Computed values

| Formula | Symmetry | Method | Free-carrier plasma frequency [eV] | RMS Fermi velocity [×10⁵ m/s] | Figure of merit ρ0λ [×10⁻¹⁶ Ω m²] | Minimum plasma energy ħω_p [eV] | Maximum plasma frequency [eV] | ρλ along the most favorable axis [×10⁻¹⁶ Ω m²] |
|---|---|---|---|---|---|---|---|---|
| Bi2CoY6 | P-62m | r²SCAN+rVV10 | 1.89 | 2.64 | 40.4 | 1.35 | 2.65 | 21.9 |